DFT results

PBE0-D3(BJ) predicts that gaseous [RhCl(PF3)2]2 has a shortest Rh-Cl distance (centre to ligand) of 2.374 Å, a longest Rh-Cl distance (centre to ligand) of 2.387 Å, a Rh-P distance (centre to ligand) of 2.128 Å, an intrinsic atomic orbital charge on the central Rh of -0.04 e, a Bader charge on the central Rh of 0.15 e and a distance between the two central atoms of 3.018 Å.